DFT results

compound, case, theory, remark, quadrupole coupling C_Q of ¹¹⁵In [MHz]
amorphous InGaZnO_x (In/Ga/Zn molar ratio 3/1/1), "In atom (bonded to 6 O; 3.45 Å from the defect) at interstitial H (charge -1; as H on metal; nearest metals Ga at 1.8 Å, In at 1.9 Å, Zn at 3.0 Å, In at 3.4 Å and In at 3.4 Å)", LAK on r2SCAN geometries, "such values missed their lab check, which had only other elements; a learned potential made the glass; usually not the lowest form at this charge", 162